{"compound": "amorphous SiO2 with 4.1 OH per nm²", "system": "band of the wag of CH2 bonded to two C (one mode per cell) at the reacting site before the step O-H* + O-Si(nPr)Cl2* → (O)2Si(nPr)Cl* + HCl (earlier: Si(nPr)Cl3 binds at O-H and loses Cl as HCl), 1.5 nm² cell", "method": "GGA-PBEsol", "remark": "not checked against measurements; one small patch, and a learned potential made the glass", "infrared intensity (per cell, field normal to the surface) [km/mol]": 0.1}
{"compound": "Si(100)-(2×1), with one NH2 and one H on each dimer, and every NH2 on the same side of the row", "system": "band of the wag of NH2 bonded to Si (the higher in wavenumber of 2 such; one mode per cell) at the reacting site after the step N-H* + MoO2Cl2 → N-MoO2Cl* + HCl, 1.2 nm² cell", "method": "r²SCAN+rVV10", "remark": "not checked against measurements; the product may have lower forms", "infrared intensity (per cell, field normal to the surface) [km/mol]": 25}
{"compound": "amorphous Si3N4 surface carrying 4.3 × 10¹⁴ NH2/cm² and 4.3 × 10¹⁴ NH/cm²", "system": "band of the rock of NH2 bonded to Si (mixed with the motion of the slab's own bonds; Si-N stretch of NH2 bonded to Si; the lower in wavenumber of 2 such; 4 modes per cell) at the reacting site before the step N-H* + HfCl4 → N-HfCl3* + HCl, simulation cell of 1.2 nm²", "method": "GGA-PBEsol", "remark": "not checked against measurements; one small patch, and a learned potential made the glass; rough, from few k-points", "infrared intensity (per cell, summed over both in-plane directions) [km/mol]": 1300}